First-principles data

Pt atom inserted into amorphous Ru72B28, relaxed from the largest voids, site-averaged by r2SCAN meta-GGA (remark: this method missed its lab check; a learned potential made the glass; other atoms move most in some hops; single hops understate the barrier to diffusion) → barrier of the easiest single hop 1.82 eV
an extra Nb atom in amorphous TiSi, relaxed from the largest voids, mean over sites by PBEsol on r2SCAN geometries (remark: the same calculation in r2SCAN missed its lab check; a learned potential made the glass; single hops understate the barrier to diffusion) → barrier of the easiest single hop 1.34 eV, solution energy at the easiest hop's saddle (against bulk Nb) 1.37 eV
Mg atom inserted into amorphous Ta40W35Si25, relaxed from the largest voids, site-averaged by r2SCAN meta-GGA (remark: this method missed its lab check; a learned potential made the glass; other atoms move most in some hops; the glass settled further at some sites; single hops understate the barrier to diffusion) → barrier of the easiest single hop 1.06 eV, solution energy at the easiest hop's saddle (against bulk Mg) 3.10 eV
an extra Li atom in amorphous Ru37Ta37N26, relaxed from the largest voids, mean over sites by RPBE on r2SCAN geometries (remark: the same calculation in r2SCAN missed its lab check; a learned potential made the glass; single hops understate the barrier to diffusion) → barrier of the easiest single hop 0.81 eV, solution energy at the easiest hop's saddle (against bulk Li) 0.70 eV
an extra Be atom in amorphous Hf41Si11N48, relaxed from the largest voids, mean over sites by PBEsol on r2SCAN geometries (remark: the same calculation in r2SCAN missed its lab check; a learned potential made the glass; single hops understate the barrier to diffusion) → barrier of the easiest single hop 0.66 eV, solution energy at the easiest hop's saddle (against bulk Be) 0.87 eV
an extra Sb atom in amorphous W4N, relaxed from the largest voids, mean over sites by r2SCAN meta-GGA (remark: this method missed its lab check; a learned potential made the glass; single hops understate the barrier to diffusion) → barrier of the easiest single hop 1.97 eV, solution energy at the easiest hop's saddle (against bulk Sb) 3.83 eV
Zr atom inserted into amorphous TiB2, relaxed from the largest voids, site-averaged by RPBE on r2SCAN geometries (remark: the same calculation in r2SCAN missed its lab check; a learned potential made the glass; single hops understate the barrier to diffusion) → barrier of the easiest single hop 3.12 eV
Y atom inserted into amorphous TaB2, relaxed from the largest voids, site-averaged by r2SCAN meta-GGA (remark: this method missed its lab check; a learned potential made the glass; single hops understate the barrier to diffusion) → barrier of the easiest single hop 3.64 eV, solution energy at the easiest hop's saddle (against bulk Y) 4.37 eV
Bi atom inserted into amorphous Ta4N5, relaxed from the largest voids, site-averaged by RPBE on r2SCAN geometries (remark: the same calculation in r2SCAN missed its lab check; a learned potential made the glass; single hops understate the barrier to diffusion) → barrier of the easiest single hop 2.91 eV
Ge atom inserted into amorphous Ru37Ta37N26, relaxed from the largest voids, site-averaged by RPBE on r2SCAN geometries (remark: the same calculation in r2SCAN missed its lab check; a learned potential made the glass; other atoms move most in some hops; single hops understate the barrier to diffusion) → barrier of the easiest single hop 0.95 eV, solution energy at the easiest hop's saddle (against bulk Ge) 2.06 eV
Na atom inserted into amorphous TiB2, relaxed from the largest voids, site-averaged by PBEsol on r2SCAN geometries (remark: the same calculation in r2SCAN missed its lab check; a learned potential made the glass; the glass settled further at some sites; single hops understate the barrier to diffusion) → barrier of the easiest single hop 4.04 eV
Pt atom inserted into amorphous NbN, relaxed from the largest voids, site-averaged by PBEsol on r2SCAN geometries (remark: the same calculation in r2SCAN missed its lab check; a learned potential made the glass; other atoms move most in some hops; the glass settled further at some sites; some hops don't start from their lowest state; single hops understate the barrier to diffusion) → barrier of the easiest single hop 1.75 eV, solution energy at the easiest hop's saddle (against bulk Pt) 2.32 eV